formula  space group  case  method  remark  γ_surf [J m-2]
TaCu2Al(110) slab  P4/mmm, tetragonal  8.1-Å-thick slab  PET-OMat-S (machine-learned potential)  -  1.78
Fe3Pt4Ni2(100) slab  C2/m, monoclinic  7.8-Å-thick slab  HSE12s  doubtful: it includes the strain energy of another functional's geometry  1.72
Ti2TaMo3(11-20) slab  P3m1, trigonal  9.1-Å-thick slab  r2SCAN+SOC  doubtful: it includes the strain energy of another functional's geometry  2.51
CoPt(10-10) slab  P-3m1, trigonal  6.9-Å-thick slab  PBEsol  doubtful: the cells may differ in a second way, such as a distortion that only some of them made, so their differences needn't come from the stated change  2.07
Mg4Rh2PtAu  R-3m  (10-10) surface, 3.8 Å film  MACE-MPA-0 (machine-learned potential)  -  1.35
Al2B2P3As  P3m1  (11-20) surface, 8.8 Å film  HSE06  -  0.31
Ir2CoNi(100) slab  I-4m2, tetragonal  5.4-Å-thick slab  r2SCAN  doubtful: the reference from which the result counts may be unsound  2.52
ScGe3(001) slab  Cmcm, orthorhombic  3.8-Å-thick slab  r2SCAN+SOC  doubtful: it includes the strain energy of another functional's geometry  0.89
AuCuSi  F-43m  (110) surface, 4.0 Å film  PBEsol  -  1.01
Pt2CuZn(100) slab  I4/mmm, tetragonal  9.9-Å-thick slab  HSE06  doubtful: it includes the strain energy of another functional's geometry  1.74
IrCu(100) slab  C2/m, monoclinic  4.3-Å-thick slab  PBEsol  -  2.09
Na2CrO4(100) slab  I-42m, tetragonal  11.0-Å-thick slab  WC  doubtful: it includes the strain energy of another functional's geometry  0.31
Ni2GaSi(110) slab  P4/mmm, tetragonal  5.9-Å-thick slab  MACE-MPA-0 (machine-learned potential)  -  0.97
Mg2SiO4  Fddd  (001) surface, 10.8 Å film  PBEsol  -  1.16
Co2Sb3(10-11) slab  R-3c, rhombohedral  10.5-Å-thick slab  PET-OMat-S (machine-learned potential)  -  1.00
Pd4Cu3Ga2(10-10) slab  P-3m1, trigonal  14.5-Å-thick slab  PET-OMat-S (machine-learned potential)  -  1.41
Y2PtAg  P4/mmm  (110) surface, 9.9 Å film  WC  doubtful: it includes the strain energy of another functional's geometry  1.23
Fe3Co2Ni(110) slab  P4mm, tetragonal  5.2-Å-thick slab  r2SCAN  doubtful: it includes the strain energy of another functional's geometry  2.36
Cu2I3(010) slab  Cc, monoclinic  6.1-Å-thick slab  HSE06  doubtful: it includes the strain energy of another functional's geometry  0.11
Ni4ZnO5(100) slab  C2/m, monoclinic  4.3-Å-thick slab  HSE06  not the ground state; doubtful: it includes the strain energy of another functional's geometry  3.16
CoAsTe(001) slab  P213, cubic  5.9-Å-thick slab  LDA  doubtful: it includes the strain energy of another functional's geometry  0.99
InB3N4(11-20) slab  P3m1, trigonal  6.9-Å-thick slab  WC  doubtful: it includes the strain energy of another functional's geometry  -0.54
β-TiCu4(100) slab  -  4.5-Å-thick slab  HISS  doubtful: it includes the strain energy of another functional's geometry  1.61
SrZnOTe(100) slab  Cmc21, orthorhombic  10.6-Å-thick slab  HSE06  -  0.46
BaMgAu(101) slab  P4/nmm, tetragonal  15.9-Å-thick slab  r2SCAN  -  0.66
ordered PbSnS1.5Te0.5(100) slab  P-1, triclinic  13.8-Å-thick slab  PBEsol  doubtful: the cells may differ in a second way, such as a distortion that only some of them made, so their differences needn't come from the stated change  0.39
GdCrO3(001) slab  Pnma, orthorhombic  10.5-Å-thick slab  HSE06  not the ground state; doubtful: it includes the strain energy of another functional's geometry  1.62
BaSbAs(010) slab  P21/m, monoclinic  10.7-Å-thick slab  PBEsol  -  0.57
Ir8Pt(100) slab  I4/mmm, tetragonal  4.1-Å-thick slab  HSE06  doubtful: it includes the strain energy of another functional's geometry  3.17
PdNi5(10-10) slab  P-3m1, trigonal  4.4-Å-thick slab  r2SCAN  -  2.16
LaScPt2Zn(100) slab  I-4m2, tetragonal  4.1-Å-thick slab  HSE06  doubtful: it includes the strain energy of another functional's geometry  1.19
LaAgZn2(110) slab  Fm-3m, cubic  12.1-Å-thick slab  HSE06  doubtful: it includes the strain energy of another functional's geometry  0.89